DFT results

DFT (PBEsol) gives a Ge-for-B substitution (Ge_B) in RbNa2BO3 (Pmmn, #59) (1 in every 4 substituted) a net spin magnetization integrated over the cell of 1 μB and a maximum atom-resolved spin moment of 0.122 μB.
SCAN gives NaLiCl2 (P4/mmm, #123) a cell volume per atom of 19.1 Å³/atom.
revTPSS gives Ag4WO4(001) (I4/mmm, #139) (7.3 Å thick film) an ionization potential of 4.95 eV.
SevenNet-l3i5 (machine-learned potential) gives neutral Ti on the Sn site (Ti_Sn) in TiSnSe4 (P-3m1, #164) (24-atom cell, chemical potentials of the pure elements) (remark: doubtful: it includes the strain energy of another functional's geometry) an E_form of -2.73 eV.
PET-OMat-S (machine-learned potential) predicts that Sc4InN5 (I4/m, #87) has a Voigt–Reuss–Hill shear modulus of 129.2 GPa, an E_Hill of 314.0 GPa, a C11 of 341.3 GPa, a C12 of 100.3 GPa, a C13 of 109.1 GPa and a C33 of 331.5 GPa.
DFT (PBE) gives bct carbon (I4/mmm, #139) an effective mass of electrons of 0.40 m₀. As measured, C (diamond, Fd-3m) has an electron mass of 0.386 m_e (single crystal, conductivity, time-resolved cyclotron resonance).
PBE+D3 gives In2Ga6P6AsSb (Cm) (remark: doubtful: it includes the strain energy of another functional's geometry) an E_f of -0.31 eV atom⁻¹.
DFT (PBE) gives SnGe (Pmm2) a density of states N(E) averaged over approximately EF ± 0.2 eV of 0.097 states/eV per atom.
DFT (PBE) gives B2AsN (P-4m2, #115) a Voigt–Reuss–Hill shear modulus of 167.8 GPa, an E_Hill of 390.6 GPa, a mixing enthalpy with respect to F-43m BAs and F-43m BN of 722.6 meV/atom, a Poisson's ratio (Voigt–Reuss–Hill average) of 0.164, a polycrystalline longitudinal sound velocity of 9.380 km s⁻¹ and an aggregate shear-wave velocity VS of 5.948 km s⁻¹.
HSE06@PBE predicts that ZrSi3O8(010) (Cmmm, #65) (9.5 Å thick film) has an electron affinity χ of 3.50 eV.
PBE+D3(BJ) gives a neutral vacancy on the B sublattice (V_B) (site 2 of 3) in AlBN2 (Cm, #8) (36-atom supercell) (remark: doubtful: the moment doesn't fit the electron count, so bands are partly filled on this k-mesh) a net spin magnetization integrated over the cell of 1.272 μB and a maximum atom-resolved spin moment of 0.412 μB.
DFT (PBE) predicts that GeSiO4 (C2221) has a calculated energy band gap of 4.07 eV.
DFT (PBE) predicts that ZrSi2-type hafnium digermanide(010) (7.4 Å thick film) has a density of states N(E) averaged over approximately EF ± 0.2 eV of 0.529 states/eV per atom.
DFT (PBE) gives InGaAlP3(11-20) (P3m1, #156) (7.9 Å thick film) an ionization potential of 5.40 eV.
DFT (PBEsol) gives In2Al5Ga3N10 (Pm, #6) an effective mass of electrons of 0.27 m₀.
PET-OMAD-S (machine-learned potential) gives Pd4Se5S3 (R3) an incompressibility of 94 GPa.